Simulation summary

crystal & case & theory & remark & result \\
\hline
amorphous InGaZnO4 of low density (4.75 g/cm³) & Ga atom (bonded to 4 O at 1.84 to 1.93 Å), defect-free, quenched sample 2 & LAK on r2SCAN geometries & such values missed their lab check; a learned potential made the glass & quadrupole coupling C_Q of ⁷¹Ga 35.2 MHz \\
amorphous In-Ga-Zn-O (In:Ga:Zn = 3:1:2) & Ga atom (bonded to 4 O; 3.70 Å from the defect) at an O vacancy holding one H (charge -1; as H on metal; the missing O was bonded to 2 In, 1 Ga and 1 Zn; nearest metals Ga at 1.9 Å, Zn at 1.9 Å, In at 2.1 Å, In at 2.3 Å and In at 3.7 Å) & DFT (r2SCAN) & such values missed their lab check; a learned potential made the glass; metals trap two of the electrons, and in HSE06 such forms are almost never as stable as charge +1 & quadrupole coupling C_Q of ⁷¹Ga 23.2 MHz; field-gradient asymmetry η 0.23 \\
amorphous In-Ga-Zn-O (In:Ga:Zn = 1:3:2) & Ga atom (bonded to 4 O; 2.42 Å from the defect) at an O vacancy holding two H (charge 0; as two H on metals; the missing O was bonded to 2 In and 1 Ga; nearest metals In at 1.8 Å, Ga at 1.8 Å, In at 2.3 Å, Ga at 3.1 Å and Ga at 3.2 Å) & DFT (r2SCAN) & such values missed their lab check; a learned potential made the glass & quadrupole coupling C_Q of ⁷¹Ga 25.9 MHz; field-gradient asymmetry η 0.33 \\
amorphous In-Ga oxide (In:Ga = 3:1) & Ga atom (bonded to 4 O; to 5 O without the defect; 2.23 Å from the defect) at an O vacancy holding two H (charge +2; as one H on metal and a hydroxyl; the missing O was bonded to 2 In and 2 Ga; nearest metals Ga at 2.0 Å, In at 2.2 Å, Ga at 2.2 Å, In at 2.7 Å and Ga at 3.4 Å) & DFT (r2SCAN) & such values missed their lab check; a learned potential made the glass & quadrupole coupling C_Q of ⁷¹Ga 36.2 MHz; field-gradient asymmetry η 0.78 \\
non-crystalline Ga$_2$O$_3$ & Ga atom (bonded to 4 O and 1 H; to 5 O without the defect; 1.77 Å from the defect) at an O vacancy holding one H (charge +1; as H on metal; the missing O was bonded to 3 Ga; nearest metals Ga at 1.7 Å, Ga at 1.9 Å, Ga at 2.5 Å, Ga at 3.1 Å and Ga at 3.5 Å) & LAK on r2SCAN geometries & such values missed their lab check; a learned potential made the glass & quadrupole coupling C_Q of ⁷¹Ga -32.2 MHz \\
amorphous In-Ga-Zn-O (In:Ga:Zn = 1:4:1) & Ga atom (bonded to 4 O; 3.38 Å from the defect) at interstitial H (charge -1; as H on metal; nearest metals Ga at 1.6 Å, Zn at 2.5 Å, Ga at 2.7 Å, In at 2.9 Å and In at 3.3 Å) & HSE06 on r2SCAN geometries & such values missed their lab check; a learned potential made the glass; usually not the lowest form at this charge & quadrupole coupling C_Q of ⁷¹Ga 21.0 MHz \\
amorphous In-Ga mixed oxide with a molar In-to-Ga ratio of 2:1 & Ga atom (bonded to 5 O; 3.31 Å from the defect) at an O vacancy (charge 0; the missing O was bonded to 3 In and 1 Ga; nearest metals In at 1.7 Å, In at 2.0 Å, Ga at 2.2 Å, In at 2.7 Å and Ga at 3.3 Å) & HSE06 on r2SCAN geometries & such values missed their lab check; a learned potential made the glass; includes a lasting rearrangement of the glass; the sign means little, as η is near 1 & quadrupole coupling C_Q of ⁷¹Ga 15.9 MHz \\
amorphous In-Ga mixed oxide with a molar In-to-Ga ratio of 1:1 & Ga atom (bonded to 4 O; 2.29 Å from the defect) at an O vacancy (charge +2; the missing O was bonded to 1 In and 2 Ga; nearest metals In at 2.1 Å, Ga at 2.2 Å, Ga at 2.3 Å, Ga at 2.7 Å and Ga at 3.2 Å) & HSE06 on r2SCAN geometries & such values missed their lab check; a learned potential made the glass; includes a lasting rearrangement of the glass & quadrupole coupling C_Q of ⁷¹Ga 14.3 MHz \\
amorphous In-Ga-Zn-O (In:Ga:Zn = 1:2:1) & Ga atom (bonded to 4 O; 3.19 Å from the defect) at interstitial H (charge -1; as H on metal; nearest metals Zn at 1.6 Å, Ga at 1.8 Å, In at 3.1 Å, Ga at 3.2 Å and Ga at 3.2 Å) & DFT (r2SCAN) & such values missed their lab check; a learned potential made the glass; usually not the lowest form at this charge & quadrupole coupling C_Q of ⁷¹Ga -9.5 MHz; field-gradient asymmetry η 0.56 \\
amorphous In-Ga-Zn-O (In:Ga:Zn = 2:1:1) & Ga atom (neighbours O at 1.83, 1.87 and 1.95 Å; H at 1.53 Å; nearest metal Zn at 2.78 Å; 1.53 Å from the defect) at an O vacancy holding one H (charge -1; as H on metal; the missing O was bonded to 1 Ga and 2 Zn; nearest metals Zn at 1.6 Å, Ga at 1.6 Å, Zn at 2.2 Å, Zn at 2.6 Å and In at 3.3 Å) & LAK on r2SCAN geometries & such values missed their lab check; a learned potential made the glass; the structure isn't a minimum in HSE06; it may ionize in a larger cell; metals trap two of the electrons, and in HSE06 such forms are almost never as stable as charge +1; the sign means little, as η is near 1 & quadrupole coupling C_Q of ⁷¹Ga 27.9 MHz; field-gradient asymmetry η 0.97 \\
amorphous In-Ga-Zn oxide (In:Ga:Zn = 1:3:6) & Ga atom (bonded to 4 O; 3.45 Å from the defect) at interstitial H (charge -1; as H on metal; nearest metals Zn at 1.6 Å, Zn at 1.7 Å, Ga at 2.3 Å, Zn at 2.8 Å and In at 3.1 Å) & DFT (r2SCAN) & such values missed their lab check; a learned potential made the glass; usually not the lowest form at this charge & quadrupole coupling C_Q of ⁷¹Ga -19.8 MHz; field-gradient asymmetry η 0.33 \\
amorphous Ga-Zn mixed oxide with a molar Ga-to-Zn ratio of 1:1 & Ga atom (bonded to 6 O; to 5 O without the defect; 3.49 Å from the defect) at an O vacancy (charge +2; the missing O was bonded to 1 Ga and 2 Zn; nearest metals Ga at 1.8 Å, Zn at 2.1 Å, Zn at 2.2 Å, Ga at 3.2 Å and Zn at 3.5 Å) & DFT (r2SCAN) & such values missed their lab check; a learned potential made the glass & quadrupole coupling C_Q of ⁷¹Ga -17.6 MHz; field-gradient asymmetry η 0.34 \\
amorphous Ga-Zn mixed oxide with a molar Ga-to-Zn ratio of 5:1 & Ga atom (bonded to 4 O; to 5 O without the defect; 2.22 Å from the defect) at an O vacancy holding two H (charge +2; as one H on metal and a hydroxyl; the missing O was bonded to 3 Ga; nearest metals Ga at 1.8 Å, Ga at 1.9 Å, Ga at 2.2 Å, Ga at 3.4 Å and Ga at 3.7 Å) & HSE06 on r2SCAN geometries & such values missed their lab check; a learned potential made the glass & quadrupole coupling C_Q of ⁷¹Ga 24.0 MHz \\
amorphous In-Ga mixed oxide with a molar In-to-Ga ratio of 1:2 & Ga atom (bonded to 5 O; 3.84 Å from the defect) at interstitial H (charge -1; as H on metal; nearest metals In at 1.9 Å, In at 1.9 Å, Ga at 2.7 Å, Ga at 2.8 Å and Ga at 3.3 Å) & LAK on r2SCAN geometries & such values missed their lab check; a learned potential made the glass; usually not the lowest form at this charge & quadrupole coupling C_Q of ⁷¹Ga -12.2 MHz \\
amorphous In-Ga-Zn-O (In:Ga:Zn = 2:3:1) & Ga atom (bonded to 5 O; to 4 O without the defect; 3.88 Å from the defect) at an O vacancy holding one H (charge -1; as H on metal; the missing O was bonded to 1 In, 2 Ga and 1 Zn; nearest metals Zn at 1.5 Å, Ga at 1.8 Å, Ga at 2.1 Å, Zn at 2.6 Å and In at 3.6 Å) & DFT (r2SCAN) & such values missed their lab check; a learned potential made the glass; metals trap two of the electrons, and in HSE06 such forms are almost never as stable as charge +1 & quadrupole coupling C_Q of ⁷¹Ga -12.0 MHz; field-gradient asymmetry η 0.52 \\
amorphous In-Ga-Zn-O (In:Ga:Zn = 3:1:1) & Ga atom (bonded to 4 O; 3.83 Å from the defect) at an O vacancy (charge 0; the missing O was bonded to 2 In and 2 Zn; nearest metals In at 1.7 Å, Zn at 2.1 Å, In at 2.2 Å, Zn at 2.6 Å and Ga at 3.2 Å) & DFT (r2SCAN) & such values missed their lab check; a learned potential made the glass; the sign means little, as η is near 1 & quadrupole coupling C_Q of ⁷¹Ga 21.9 MHz; field-gradient asymmetry η 0.94 \\
amorphous In-Ga-Zn-O (In:Ga:Zn = 2:1:2) & Ga atom (bonded to 4 O; 2.69 Å from the defect) at interstitial H (charge -1; as a hydroxyl; nearest metals Zn at 2.5 Å, In at 2.7 Å, Ga at 2.7 Å, Ga at 2.9 Å and Ga at 3.0 Å) & HSE06 on r2SCAN geometries & such values missed their lab check; a learned potential made the glass; it may ionize in a larger cell; metals trap two of the electrons, and in HSE06 such forms are almost never as stable as charge +1; includes a lasting rearrangement of the glass & quadrupole coupling C_Q of ⁷¹Ga -17.5 MHz \\
amorphous In-Ga-Zn oxide (In:Ga:Zn = 5:1:3) & Ga atom (bonded to 4 O; 3.43 Å from the defect) at interstitial H (charge -1; as H on metal; nearest metals In at 2.0 Å, In at 2.1 Å, In at 2.3 Å, Zn at 2.8 Å and Ga at 3.4 Å) & LAK on r2SCAN geometries & such values missed their lab check; a learned potential made the glass; usually not the lowest form at this charge; the sign means little, as η is near 1 & quadrupole coupling C_Q of ⁷¹Ga 10.6 MHz \\